[ωB97M-V/SMD//B3LYP-D4 with 12 explicit outer waters plus a DLPNO-CCSD(T) correction found without them] aqueous equilibrium [AsO2(OH)2]⁻ + C2H2O4 ⇌ [As(C2O4)(OH)4]⁻, ligand, in any protonation state: oxalate (remark: not checked against measurements, and ωB97M-V/SMD's mean absolute error on binding constants is 1.8 log units): log K value for the reaction at 25 °C = -5.2
[ωB97M-V/SMD//B3LYP-D4 with no outer waters] reaction [TaO(OH)4(H2O)]⁻ + C2H4O2 ⇌ [Ta(C2H3O2)(OH)5]⁻ + H2O in aqueous solution, ligand, in any protonation state: acetate (remark: not checked against measurements, and ωB97M-V/SMD's mean absolute error on binding constants is 8.1 log units): log K value for the reaction at 25 °C = 4.1, standard-state reaction Gibbs free energy (25 °C) = -23.7 kJ/mol